Compound  Symmetry  Method  ρ_calc [g cm⁻³]  Signed distance to the hull of all other phases (positive above) [meV atom⁻¹]  E_coh per atom [eV per atom]  Density of states at the Fermi energy [per eV per atom]  expt.
WC-type VN  P-6m2  r2SCAN  6.36  -188  6.09  0.10  VN (Fm-3m): density 6.13 g/cm³ (298 K); VN (NaCl type, Fm-3m): cohesive energy 6.395 eV per atom